DFT results

tetragonal yttrium gallium silicide (YGaSi2) [P4/mmm, tetragonal]; PBEsol+SOC; electronic density of states near the Fermi level (within about 0.2 eV) 0.384 states/eV per atom
Cu2GeS2Se [Imm2], -1% biaxial strain in the (001) plane; HISS; computed band gap 1.31 eV
cubic intermetallic LiTaPtHg [F-43m, cubic]; PET-OMat-S (machine-learned potential); enthalpy of formation -0.20 eV per atom
tetragonal ordered AuMg0.5Zn0.5 [P4/mmm, tetragonal], using the Au2AgZn cell parameters; DFT (LDA) (remark: doubtful: it relaxed to a cell whose proportions differ from the given one's by over 8%); lowest optical phonon frequency at Γ (imaginary shown as negative) 71.89 cm⁻¹
RbLi2BN2 [I4/mmm]; r²SCAN+D3(BJ); computed smallest valence-to-conduction band gap at the same k-point 4.193 eV
NiAs-type titanium arsenide [P63/mmc, hexagonal], strained +3% in shear between [11-20] and [1-100]; DFT-HSE06; computed band gap 0.00 eV
hexagonal sodium calcium lutetium hydride (NaCaLuH6) [P-6, hexagonal], at 5 GPa; PET-OMat-S (machine-learned potential); average volume per atom 10.0 Å3/atom
monoclinic Pt4La4I3Br [Cm, monoclinic]; PET-OMat-S+D3(BJ) (machine-learned potential); bulk modulus 29 GPa
trigonal tantalum niobium carbide (Ta2Nb4C3) [P-3m1, trigonal]; r²SCAN+SOC; electronic density of states near the Fermi level (within about 0.2 eV) 0.234 states/eV per atom
orthorhombic strontium calcium zirconium oxide (SrCaZr2O6) [Pmc21, orthorhombic]; rigid-ion Morse (force field); average volume per atom 13.5 Å3/atom
CaPdP2O6 [R3]; DFT (LDA); computed smallest valence-to-conduction band gap at the same k-point 0.947 eV
rhombohedral intermetallic Hf2WAl3 [R-3m, rhombohedral], uniaxial strain ∥ [0001]: -1.5%; SG4; average volume per atom 17.1 Å3/atom
orthorhombic beryllium mercury cadmium sulfide (BeHg2Cd2S5) [Imm2, orthorhombic]; DFT-HSE06 (remark: without LO-TO splitting); highest optical phonon frequency at Γ 507 cm⁻¹
orthorhombic intermetallic TaNb2Hg6In3 [Cmmm, orthorhombic]; DFT-HSE06; enthalpy of formation 0.23 eV per atom
Al3BN2Sb2 [P3m1]; r²SCAN+SOC; electronic density of states near the Fermi level (within about 0.2 eV) 0.169 states/eV per atom
HfZr2O6 [P-31m]; DFT-HSE06; computed smallest valence-to-conduction band gap at the same k-point 5.269 eV
rhombohedral barium bismuth zirconium oxide (BaBi2ZrO6) [R-3, rhombohedral]; DFT (LDA); computed smallest valence-to-conduction band gap at the same k-point 2.722 eV
rhombohedral In2Ga3N3Bi2 [R3m, rhombohedral]; DFT-HSE06; electronic density of states near the Fermi level (within about 0.2 eV) 0.265 states/eV per atom
monoclinic Ga2In2AsSbP2 [Pm, monoclinic]; DFT-r2SCAN; conduction-band effective mass 0.06 mₑ
cubic intermetallic ZrNbV4 [F-43m, cubic], uniaxial [111] strain of +1%, laterally clamped; DFT-HSE06; electronic density of states near the Fermi level (within about 0.2 eV) 1.459 states/eV per atom; E(ε) − E(0) 0.662 meV/atom; longitudinal stress in uniaxial tension (+) or compression (−) 1.240 GPa
trigonal GeSi6C [P3m1, trigonal], (0001) biaxial strain, ε = +1%; DFT-PBEsol; average volume per atom 18.1 Å3/atom
FeIr3 [P4/mmm], +3.6% biaxial strain in the (110) plane; AM05; net magnetic moment μ 0.00 μB per atom
monoclinic SnGeSTe [Pm, monoclinic], (100) biaxial strain, ε = -0.5%; rev-vdW-DF2; average volume per atom 28.9 Å3/atom
rhombohedral ordered InSe0.75S0.25 [R3m, rhombohedral], uniaxial strain ∥ [11-20]: +0.5%; HSE06+D3(BJ) (remark: without LO-TO splitting); highest optical phonon frequency at Γ 276 cm⁻¹
Cd2OTe [I-42d], +1.5% biaxial strain in the (001) plane; PET-OMat-S (machine-learned potential); average volume per atom 24.9 Å3/atom
orthorhombic intermetallic SrCaPt2Ga [Imm2, orthorhombic], (010) biaxial strain, ε = -1.5%; r²SCAN+SOC; electronic density of states near the Fermi level (within about 0.2 eV) 0.348 states/eV per atom
trigonal europium manganese phosphide (EuMn2P2) [P-3m1, trigonal], using the EuMn2As2 cell parameters; HSE12s; maximum spin magnetic moment on a single atom 7.054 μB
tetragonal intermetallic TaNbCo4Al6 [I4/mmm, tetragonal]; r²SCAN+SOC; average volume per atom 13.0 Å3/atom
trigonal cesium lead bismuth bromide (CsPbBiBr6) [P312, trigonal], using the CsPbBiCl6 cell parameters; DFT-PBEsol; lowest optical phonon frequency at Γ (imaginary shown as negative) -25.01 cm⁻¹; average electronic part of the relative permittivity 4.000; orientationally averaged refractive index in the long-wavelength limit 2.000; n_e − n_o -0.135
tetragonal tantalum digermanide (TaGe2) [I4/mmm, tetragonal]; mBEEF; electronic density of states near the Fermi level (within about 0.2 eV) 0.268 states/eV per atom; Fermi-surface average of v_F 8.010 10⁵ m/s
tetragonal ordered MgS0.5Se0.5 [P-4m2, tetragonal], uniaxial strain ∥ [001]: +1.2%; DFT (LDA); average volume per atom 23.7 Å3/atom
rhombohedral Pt2Ti2GeSi [R3m, rhombohedral], uniaxial strain ∥ [0001]: -0.75%; DFT-PBEsol; average volume per atom 16.9 Å3/atom